DFT results

LDA gives triclinic GaRbBr$_{2}$Cl (P$\bar{1}$) (remark: doubtful) a hole mass (harmonic mean over directions) of 1.797 m_e.

HLE17 predicts that orthorhombic ZnBa$_{3}$O$_{4}$ (Cmmm) (remark: doubtful) has a hole mass (harmonic mean over directions) of 1.040 m_e.

PBEsol+D4 gives orthorhombic In$_{2}$SSe$_{2}$ (Imm2) (remark: doubtful) a hole mass (harmonic mean over directions) of 0.292 m_e.

SOGGA gives tetragonal Al$_{2}$LiAgSe$_{4}$ (I$\bar{4}$) (remark: doubtful) a hole mass (harmonic mean over directions) of 0.574 m_e.